DFT results

PBEsol ΔSCF on r2SCAN geometries predicts that O-site Cl paired with O-site C in beta-Ga2O3 (charge +1, on the O site with 3 Ga at 1.84 to 1.94 Å, atom: Cl with 3 Ga at 2.27 to 2.42 Å and 5 O at 2.84 to 2.92 Å, part of the defect) (remark: such values missed their lab check, which had only other elements) has a Cl 2p core-level shift with respect to Cl_O in the +1 charge state of -0.12 eV.
HSE06 predicts that interstitial H atom in the vicinity of the a-SiO2/a-InGaZnO4 interface (0.3 Å from interface 2 in a-SiO2, bonded to 1 O for q = +1 and to 1 In + 1 Zn for q = -1) (remark: one site in one model; one charge is only metastable; the H stays a proton, with its electrons on the stack's own atoms; a charge may be bound only by the small cell; its depth differs with its charge; this method missed its lab check) has a thermodynamic charge-state transition energy (+1/0) measured from the valence band top of amorphous InGaZnO4 of 3.45 eV, a conduction band minimum of amorphous InGaZnO4 minus the (+1/0) charge transition level of -0.82 eV, a thermodynamic charge-state transition energy (+1/0) measured from the valence band top of amorphous SiO2 of 4.59 eV and a conduction band minimum of amorphous SiO2 minus the (+1/0) charge transition level of 2.89 eV.
r2SCAN+rVV10//rev-vdW-DF2 gives CCCCC(a) → CCC(a) + C2(a), CoSi(100), Co/Si termination (remark: the same calculation in rev-vdW-DF2 missed its lab check; the slab's lower magnetic state isn't used) an intrinsic activation energy of the surface step, from the adsorbed reactant of 0.91 eV.
PBEsol predicts that perovskite YScO3 (stress-free, space group Pnma, pseudocubic axes a ≤ b ≤ c) (remark: the same calculation in PBEsol on the r2SCAN+rVV10 structure missed its lab check) has an a-axis high-frequency permittivity ε_∞ of 4.85, a clamped-ion permittivity along the b axis of 4.85 and a high-frequency dielectric constant along c of 4.59.
r2SCAN-D4//ωB97X-D3(BJ) gives gaseous SnH3(vinyl) (name: trihydrido(vinyl)tin) (remark: not checked against measurements) a first vertical ionization energy of 9.81 eV and an adiabatic ionisation energy to the rearranged cation of 7.59 eV.
r2SCAN+rVV10 predicts that NF3 adsorbed at the fluorinated (-111) face of monoclinic ZrO2, 18.0 F per square nanometre (adsorbed as the whole molecule, 0.75 per square nanometre) (remark: not checked against measurements; the surface is metastable, as it has a lower form) has an E_slab+ads − E_slab − E_ads,free of -0.34 eV.
r²SCAN predicts that an O atom (bonded to 3 In; 2.91 Å from the defect) at an O vacancy (charge 0; the missing O was bonded to 3 In; nearest metals In at 1.7 Å, In at 1.8 Å, In at 2.8 Å, In at 3.3 Å and In at 3.7 Å) in a-In-Zn-O (cation ratio In:Zn = 2:1) (remark: such values missed their lab check; a learned potential made the glass) has a ¹⁷O quadrupolar coupling constant C_Q of 2.54 MHz and an asymmetry η_Q of the quadrupole coupling tensor of 0.63.
PBEsol on r2SCAN geometries gives Fe diffusion via vacancies in TiSi2 in Fddd (substituting for Ti, as a complex with a vacant Ti site, axes ordered a < b < c) (remark: not checked against measurements) a vacancy–solute binding energy, positive for attraction of 0.39 eV.
HSE06 on r2SCAN geometries gives an O atom (bonded to 1 In and 3 Zn; 4.00 Å from the defect) at an O vacancy (charge 0; the missing O was bonded to 1 In and 3 Zn; nearest metals Zn at 1.7 Å, Zn at 1.9 Å, In at 2.2 Å, Zn at 2.4 Å and Zn at 3.1 Å) in a-In-Zn-O (cation ratio In:Zn = 1:3) (remark: such values missed their lab check; a learned potential made the glass; it may ionize in a larger cell) a ¹⁷O quadrupolar coupling constant C_Q of 3.71 MHz.
RPBE on rescaled rev-vdW-DF2 geometries gives the O_Si defect 0.7 Å beneath the Si/Ti-terminated (210) surface of TiSi (axes b < c < a, O relaxes off the site) (remark: the same calculation in rev-vdW-DF2 missed its lab check on pure metals) an incorporation energy of O in place of Si (vs. gaseous H2O less H2 for O, crystalline Si for the removed atom) of 0.62 eV and an E_seg (vs. equivalent site 5.0 Å deep, negative when this site is preferred) of -0.41 eV.
LAK on r2SCAN geometries predicts that a Zn atom (bonded to 4 O; 3.81 Å from the defect) at interstitial H (charge -1; as H on metal; nearest metals Ga at 1.6 Å, Ga at 2.0 Å, In at 2.6 Å, Zn at 3.5 Å and Zn at 3.5 Å) in amorphous InGaZnO4 quenched at 270 K/ps (remark: such values missed their lab check; a learned potential made the glass; usually not the lowest form at this charge) has a ⁶⁷Zn NQCC (C_Q) of -23.3 MHz.
PBEsol ΔSCF on r2SCAN geometries predicts that a N interstitial paired with N-site P in GaN (charge +1, atom: P with 2 N at 1.74 to 1.78 Å and 4 Ga at 2.11 to 2.67 Å, part of the defect) (remark: such values missed their lab check, which had only other elements) has a P 2p core-level shift with respect to P_Ga in the +2 charge state of -3.72 eV.